DFT results

We ran MACE-MPA-0+D3(BJ) (machine-learned potential) on Cs4CrSe4 [I-42m] and found that its atomic volume is 40.4 Å3/atom.
We ran DD-RSH-CAM on triclinic C10H14O4Pt [P-1] ((001) plane strained biaxially by -1.6%) and found that its computed band gap is 5.45 eV.
We ran PBEsol on ZnBi2 [P-3m1] and found that its crystal density is 10.01 g/cm^3, its average nearest-neighbor distance is 2.868 Å, its lattice parameter a is 4.271 Å, its unit-cell parameter c is 5.075 Å and its mean bond length between the Zn site and its 6 nearest neighbours is 2.868 Å.
When hexagonal HfSe [P63/mmc] is calculated with r2SCAN, the stiffness matrix element C33 is 259.3 GPa, the stiffness matrix element C44 is 139.1 GPa, the Poisson's ratio (Voigt–Reuss–Hill average) is 0.234, the longitudinal sound velocity v_l (polycrystalline) is 4.763 km/s, the transverse sound velocity v_t of the polycrystalline aggregate is 2.806 km/s and the θ_D from the mean sound velocity is 346.3 K.
We ran SevenNet-0 (machine-learned potential) on tetragonal Rh3Cd2In [P4/mmm] (remark: without LO-TO splitting) and found that its highest phonon wavenumber at q = 0 (without LO–TO splitting) is 158 cm-1.
When ZrAl3-type Pd3In [I4/mmm] ([001] axis strained by +1.5%, remaining dimensions unchanged) is calculated with r2SCAN-L (remark: doubtful: the average over energy may be far from the value at the Fermi level itself, and can even change the other way), the electronic density of states near the Fermi level (within about 0.2 eV) is 0.362 states/eV per atom.
As measured, MnS (wurtzite, P63mc) at ambient pressure has a = 3.985, c = 6.45 Å (298 K). As measured, MnS (γ, red, hexagonal, P63mc) at ambient pressure has a density of 3.26 g/cm³. When gamma-MnS [P63mc] (at 1.5 GPa) is calculated with PBEsol (remark: not the ground state), the lattice parameter a is 3.891 Å, the unit-cell parameter c is 6.276 Å, the crystal density is 3.511 g/cm^3, the average nearest-neighbor distance is 2.371 Å, the minimum distance from S to its nearest neighbors is 2.371 Å and the longest S bond length in the first coordination shell is 2.379 Å.
We ran PBEsol on rhombohedral LaLuAsBi [R3m] and found that its electronic density of states near the Fermi level (within about 0.2 eV) is 0.190 states/eV per atom and its average Fermi velocity is 5.859 10⁵ m/s.